We ran LAK on r²SCAN geometries on an O atom (bonded to 1 In and 3 Zn; to 1 In and 2 Zn without the defect; 2.60 Å from the defect) at interstitial H (charge -1; as H on metal; nearest metals Zn at 1.8 Å, Ga at 1.8 Å, In at 2.1 Å, In at 2.7 Å and Zn at 3.1 Å) in amorphous InGaZnO4 (remark: such values missed their lab check; a learned potential made the glass; usually not the lowest form at this charge) and found that its quadrupole coupling C_Q of ¹⁷O is -3.31 MHz.